Crystal	Space group	Case	Theory	Remark	Result
Pb5SnTe6	#10	neutral lead antisite on the tellurium site (Pb_Te) (site 4 of 4), supercell size: 24 atoms	HSE06	-	calculated widest gap near the Fermi level 0.377 eV; calculated gap between filled and empty levels 0.000 eV
Ag4Zn3	#139	(100) slab, d_slab = 4.6 Å	PBEsol	-	work function 4.18 eV
Mg2PdBi	#123	neutral palladium antisite on the bismuth site (Pd_Bi), supercell size: 32 atoms	optB88-vdW	-	density of states within about 0.4 eV of the Fermi level 0.349 states/eV per atom
Ba2LiOsO6	#225	neutral lithium antisite on the osmium site (Li_Os), supercell size: 40 atoms	AM05	-	density of states within about 0.4 eV of the Fermi level 0.461 states/eV per atom
Au4MgIn7	Fd-3m	far pair	HSE06	-	density of states within about 0.4 eV of the Fermi level 0.279 states/eV per atom
K2NaInI4	#10	bromine at the iodine position (Br_I) (next to 1 In, 3 K and 2 Na), x_Br = 4.17%	r2SCAN	-	calculated widest gap near the Fermi level 3.113 eV; calculated gap between filled and empty levels 3.113 eV
rocksalt thorium nitride	#225	(001) slab, d_slab = 12.8 Å	HSE06	-	calculated band gap 0.00 eV
Hf2Pt2InSb	I-42d	-	N12	-	formation energy -0.81 eV per atom
MnFeGa12	#38	zinc at the gallium position (Zn_Ga) (next to 1 Fe and 10 Ga), substituted fraction x = 1/24	OFR2	doubtful: the cells may differ in a second way, such as a distortion that only some of them made, so their differences needn't come from the stated change	density of states within about 0.4 eV of the Fermi level 0.335 states/eV per atom
TlAu3O6	C2/m	sheet, 2 layers	GW (G₀W₀@r2SCAN)	-	calculated band gap 3.17 eV
CdBiS2Cl	#12	-	HSE06	-	calculated band gap 2.61 eV
La3Bi2Se	#164	(10-10) slab, d_slab = 11.7 Å	PBEsol	-	work function 3.16 eV